Computed values

the RPA on the bulk modulus (on r2SCAN's orbitals) predicts that Pd2PtCuHg2 in P3m1 has a B_0 (RPA) of 161 GPa. the RPA on the bulk modulus (on r2SCAN's orbitals) gives Zr6RuO in P-1 a B_0 (RPA) of 131 GPa. the RPA on the bulk modulus (on r2SCAN's orbitals) predicts that ordered Ta0.5Nb0.5O2 in I41md has a B_0 (RPA) of 279 GPa. the RPA on the bulk modulus (on r2SCAN's orbitals) predicts that CeYPaO6 in Cmmm has a B_0 (RPA) of 217 GPa.